DFT results

Within HISS, Al_In point defect close to the interface of amorphous HfO2 on amorphous In3GaZn2O8 (3.3 Å into the amorphous In3GaZn2O8 from interface 1) (remark: one site in one model; shallow levels aren't counted; includes a wider rearrangement of the stack) is found to have a preferred charge state for a Fermi level at the valence band top of amorphous In3GaZn2O8 of 2 e and a thermodynamically stable charge state for EF at the a-In3GaZn2O8 CBM of 0.00 e.